At the r2SCAN level, cubic Ba₂ScRuO₆ (Fm3̄m, no. 225) (bands: r2scan) shows a width W of the frontier d bands of 1.23 eV, a strongest hopping in the frontier d bands of 0.127 eV and a spread of the frontier d orbitals' levels of 0.00 eV.
According to PBEsol, triclinic KLaTiTcO₆ (P1, no. 1) (bands: pbesol) has a width W of the frontier d bands of 1.63 eV, a strongest hopping in the frontier d bands of 0.190 eV and a spread of the frontier d orbitals' levels of 0.01 eV.
According to PBEsol, rhombohedral NiBr₂ (R3̄m, no. 166) has a width W of the frontier d bands of 0.83 eV, a strongest hopping in the frontier d bands of 0.078 eV, a dimensions in which the strong hoppings join the ions of 3 and a spread of the frontier d orbitals' levels of 0.00 eV.
According to r2SCAN, monoclinic SrCrTeO₆ (C2, no. 5) (bands: r2scan) has a width W of the frontier d bands of 0.96 eV, a strongest hopping in the frontier d bands of 0.101 eV and a spread of the frontier d orbitals' levels of 0.36 eV.